compound	system	method	remark	result
Al$_2$O$_3$ (amorphous, 7.2 surface OH per nm²)	Al atom (bonded to H and 2 C, and to O of the surface) of intact adsorbed AlHMe2, θ = 0.90 nm⁻²	PBEsol ΔSCF on r2SCAN+rVV10 geometries	its lab check passed, but had no case like this; one small patch, and a learned potential made the glass; the surface is metastable, as it has a lower form; its calibration, in a metal, may not carry over; a bond of the surface opens	Al 2p3/2 core ionization energy (relative to the vacuum level of the surface with no adsorbate, calibrated using one experimental peak) 77.57 eV
bare NiAl(110)	surface Al atom (bonded to 6 Ni and 2 Al, and to Cl of the adsorbate; 0.2 Å above the adsorbate-free surface's top heavy atom; one of 2 alike) beside intact adsorbed MoO2Cl2, coverage 1.08 per nm²	PBEsol ΔSCF on r2SCAN+rVV10 geometries	its lab check passed, but had no case like this; its calibration, in a metal, may not carry over	Al 2p3/2 XPS peak position on a Fermi-referenced binding-energy scale calibrated with one measured line 72.89 eV